| Compound | Space group | Method | Result |
|---|---|---|---|
| BeIr2SrB | P4/mmm | r2SCAN meta-GGA | ρ 9.51 g/cm³; decomposition energy ΔEd (compound minus competing phases) 6 meV/atom; E_coh 5.82 eV atom⁻¹; electronic density of states at the Fermi level N(EF) 0.24 per eV per atom |
| Pr2Ti2O5S2 | I4/mmm | r2SCAN meta-GGA | ρ 4.95 g/cm³; decomposition energy ΔEd (compound minus competing phases) -16 meV/atom |
| Zr4Sc7CuN12 | R-3m | r2SCAN meta-GGA | ρ 5.28 g/cm³; decomposition energy ΔEd (compound minus competing phases) 35 meV/atom; E_coh 6.63 eV atom⁻¹; electronic density of states at the Fermi level N(EF) 0.11 per eV per atom |
| Be4Si3BC3N | R3m | r2SCAN meta-GGA | ρ 2.89 g/cm³; decomposition energy ΔEd (compound minus competing phases) 59 meV/atom; E_coh 5.62 eV atom⁻¹ |
| Al4MnY3O12 | Ibca | r2SCAN+U | ρ 4.66 g/cm³; decomposition energy ΔEd (compound minus competing phases) 19 meV/atom |
| Rb2Hg2PdI8 | C2/m | r2SCAN+rVV10 | ρ 5.59 g/cm³; decomposition energy ΔEd (compound minus competing phases) 5 meV/atom; E_coh 2.23 eV atom⁻¹ |
| ordered Cu2Se0.375S0.625 | P2 | r2SCAN meta-GGA | ρ 6.42 g/cm³; decomposition energy ΔEd (compound minus competing phases) 42 meV/atom; E_coh 3.68 eV atom⁻¹ |
| SnMgCs2 | Cmcm | r2SCAN meta-GGA | ρ 3.65 g/cm³; decomposition energy ΔEd (compound minus competing phases) 36 meV/atom; E_coh 1.79 eV atom⁻¹; electronic density of states at the Fermi level N(EF) 0.03 per eV per atom |
| Sn3Nb | P42/mnm | DFT (PBEsol) | ρ 7.45 g/cm³; decomposition energy ΔEd (compound minus competing phases) 39 meV/atom; electronic density of states at the Fermi level N(EF) 0.53 per eV per atom |
| Al2MgGe2 | P-3m1 | r2SCAN meta-GGA | ρ 3.78 g/cm³; decomposition energy ΔEd (compound minus competing phases) -26 meV/atom; E_coh 3.46 eV atom⁻¹; electronic density of states at the Fermi level N(EF) 0.09 per eV per atom |
| GaCdCuS3 | Cm | r2SCAN meta-GGA | ρ 4.58 g/cm³; decomposition energy ΔEd (compound minus competing phases) 28 meV/atom; E_coh 3.49 eV atom⁻¹ |
| Hf3TiC2N2 | R-3m | r2SCAN meta-GGA | ρ 11.44 g/cm³; decomposition energy ΔEd (compound minus competing phases) 65 meV/atom; E_coh 7.56 eV atom⁻¹; electronic density of states at the Fermi level N(EF) 0.24 per eV per atom |
| Ta6Hf2N9 | Amm2 | r2SCAN meta-GGA | ρ 12.50 g/cm³; decomposition energy ΔEd (compound minus competing phases) 140 meV/atom; E_coh 7.45 eV atom⁻¹; electronic density of states at the Fermi level N(EF) 0.20 per eV per atom |
| GaY4Se8 | F-43m | r2SCAN+rVV10 | ρ 4.77 g/cm³; decomposition energy ΔEd (compound minus competing phases) 168 meV/atom; E_coh 4.89 eV atom⁻¹; electronic density of states at the Fermi level N(EF) 0.57 per eV per atom |
| GaCa3 | Pnma | r2SCAN meta-GGA | ρ 2.35 g/cm³; decomposition energy ΔEd (compound minus competing phases) 20 meV/atom; E_coh 2.58 eV atom⁻¹; electronic density of states at the Fermi level N(EF) 0.37 per eV per atom |
| Sn2Ti2La2C | I4/mmm | r2SCAN meta-GGA | ρ 6.38 g/cm³; decomposition energy ΔEd (compound minus competing phases) 83 meV/atom; E_coh 5.27 eV atom⁻¹; electronic density of states at the Fermi level N(EF) 0.43 per eV per atom |